First-principles data

Within HSE06, the (110) surface plane of Sn3Te in No. 123 (slab thickness = 6.1 Å) (remark: doubtful) is found to have an average DOS within approximately ±0.2 eV of the Fermi level of 0.453 states/eV per atom. The (11-20) surface plane of Ba2Rh in No. 164 (slab thickness = 6.6 Å) was studied in BEEF-vdW, where its average DOS within approximately ±0.2 eV of the Fermi level equals 0.891 states/eV per atom. Within r2SCAN+SOC, the (010) surface plane of VAu in No. 11 (slab thickness = 6.9 Å) is found to have an average DOS within approximately ±0.2 eV of the Fermi level of 0.753 states/eV per atom. The (010) surface plane of Cr5Al in No. 65 (slab thickness = 12.1 Å) was studied in BLYP (remark: doubtful), where its average DOS within approximately ±0.2 eV of the Fermi level equals 0.641 states/eV per atom, its spin polarisation near the Fermi level equals -11.02 % and its maximum atom-resolved spin moment equals 2.676 Bohr magnetons.